DFT results

According to PET-MAD-S 1.6 (machine-learned potential), BaHfPBi (R3m) (remark: without LO-TO splitting) has a highest-frequency Γ mode without LO–TO splitting of 246 cm⁻¹.